product adduct in the gas-phase ligand-exchange reaction of Al(CH$_3$)$_2$Cl with Al(C$_2$H$_5$)$_3$ to give Al(C$_2$H$_5$)(CH$_3$)$_2$ and Al(C$_2$H$_5$)$_2$Cl, in the singlet electronic state by r2SCAN-D4//ωB97X-D3(BJ) (remark: not checked against measurements) => H(298 K) − ΣH(free reactants, 298 K) -109.6 kJ mol⁻¹
post-reactive complex in the gas-phase abstraction reaction of NbBr$_5$ with CH$_3$ to give NbBr$_4$ and CH$_3$Br, doublet state by PBE0-D3(BJ)//ωB97X-D3(BJ) (remark: not checked against measurements) => H(298 K) − ΣH(free reactants, 298 K) -114.2 kJ mol⁻¹
the reactant complex of the gas-phase oxidative addition RhCl3 + NH3 → RhH(NH2)Cl3, singlet by PBE0-D3(BJ)//ωB97X-D3(BJ) (remark: not checked against measurements; a ground state's spin is unsure) => H(298 K) − ΣH(free reactants, 298 K) -145.6 kJ mol⁻¹
product adduct in the gas-phase ligand-exchange reaction of HfF$_4$ with Si$_2$H$_6$ to give HfHF$_3$ and SiH$_3$SiH$_2$F, in the singlet electronic state by PBE0-D3(BJ)//ωB97X-D3(BJ) (remark: not checked against measurements) => H(298 K) − ΣH(free reactants, 298 K) 60.9 kJ mol⁻¹
product adduct in the gas-phase ligand-exchange reaction of InCl$_3$ with AlH(CH$_3$)$_2$ to give InHCl$_2$ and Al(CH$_3$)$_2$Cl, in the singlet electronic state by ωB97M-V//ωB97X-D3(BJ) (remark: not checked against measurements) => H(298 K) − ΣH(free reactants, 298 K) -212.7 kJ mol⁻¹
reactant complex of the gas-phase reaction Si(CH3)2(N(CH3)2)2 + Si(OH)(OSiH3)3 → Si(OH)(CH3)2(N(CH3)2) + Si(OSiH3)3(N(CH3)2), singlet; second reactant: a molecular model of a lone silanol; surface modeled: silica by ωB97M-V//ωB97X-D3(BJ) (remark: not checked against measurements) => H(298 K) − ΣH(free reactants, 298 K) -50.8 kJ mol⁻¹
pre-reactive complex in the gas-phase reaction of MoOF$_4$ with C$_6$H$_5$OH to give MoO(OC$_6$H$_5$)F$_3$ and HF, singlet; second reactant: a molecular model of a phenolic hydroxyl; surface modeled: an oxidised carbon mask, or a resist by PW6B95-D3(BJ)//ωB97X-D3(BJ) (remark: not checked against measurements) => H(298 K) − ΣH(free reactants, 298 K) -55.4 kJ mol⁻¹
intermediate in the oxidative addition reaction CuCl + SiH$_4$ → CuH(SiH$_3$)Cl in the gas phase, spin multiplicity 1, containing both the breaking and the forming bonds by ωB97M-V//ωB97X-D3(BJ) (remark: not checked against measurements) => H(298 K) − ΣH(free reactants, 298 K) -85.1 kJ mol⁻¹